Computed values

r2SCAN run on Cu [Fm-3m], ordered alloy with As substituting for 1 of 16 Cu atoms, neutral Im-3m Cu15As cell, [110] uniaxial tensile loading, all other stresses relaxed to zero finished: spacing of the Cu-Cu neighbours stretched most by the load at 0% strain in tension = 2.579 angstrom, spacing of the Cu-Cu neighbours stretched most by the load at 1% strain in tension = 2.607 angstrom, spacing of the Cu-Cu neighbours stretched most by the load at 2.5% strain in tension = 2.648 angstrom, spacing of the Cu-Cu neighbours stretched most by the load at 5% strain in tension = 2.717 angstrom, spacing of the Cu-Cu neighbours stretched most by the load at 6.2% strain in tension = 2.750 angstrom, spacing of the Cu-Cu neighbours stretched most by the load at 7.5% strain in tension = 2.783 angstrom